{"formula": "MgZn2O3", "sg": "Cmc21", "case": "-1.5% biaxial strain in the (001) plane", "xc": "PBE", "remark": "doubtful", "directionally averaged hole effective mass (harmonic mean) [m_0]": 0.762}